Calculated properties

Calculations on KLaTi2O6 in No. 123 with PBEsol (remark: doubtful: it includes the strain energy of another functional's geometry) yield an energy relative to the ordered Amm2 structure of 17.96 meV per atom.